Q: What does r²SCAN+rVV10 give for the reaction C2H5S* + H2 → EtSH + H* at a full inhibitor layer of ethanethiol (bound by EtSH → C2H5S* + ½ H2; 6.1 per nm²) on bare Cu(111) (1.48 nm² cell) (remark: this method missed its lab check on layers' densities and losses; a higher saddle may lie on the way)?
A: The E$_a$ from the adsorbed state is 1.01 eV and the E$_{TS}$ − E(separated reactants) is 0.98 eV.

Q: What does CCSD(T)//ωB97X-D3(BJ) give for the gas-phase proton-transfer reaction SiH$_3$N(CH$_3$)$_2$ + HI → SiH$_3$I + HN(CH$_3$)$_2$ (remark: the same calculation in ωB97M-V missed its lab check on activation energies; its basis overbinds saddles with such heavy atoms, so the barrier is probably too low)?
A: The singlet TS enthalpy at 298 K with respect to the isolated reactants (step 2 of 2) is -19.8 kJ/mol.

Task: estimate the LAK on r²SCAN geometries result for an In atom (bonded to 5 O; 2.90 Å from the defect) at an O vacancy holding two H (charge +2; as one H on metal and a hydroxyl; the missing O was bonded to 4 In; nearest metals In at 2.1 Å, In at 2.2 Å, In at 2.3 Å, In at 2.7 Å and In at 3.6 Å) in amorphous In-Ga-Zn oxide (In:Ga:Zn = 4:1:1) (remark: such values missed their lab check, which had only other elements; a learned potential made the glass; includes a lasting rearrangement of the glass; the sign means little, as η is near 1).
Answer: ¹¹⁵In NQCC (C_Q) 284 MHz

Task: estimate the ωB97X-D3(BJ) result for the gas-phase proton-transfer reaction TiCl$_4$ + CH$_3$OH → Ti(CH$_3$O)Cl$_3$ + HCl.
Answer: length of the newly formed Ti–O bond in the first product 1.71 angstrom, MBO(Ti–O) for the new bond in the first product 1.16, partial atomic charge (Hirshfeld) on Ti in product 1 0.48 e, d(H–Cl) of the new bond in the second product 1.28 angstrom and Mayer bond order of the second product's new hydrogen–chlorine bond 0.99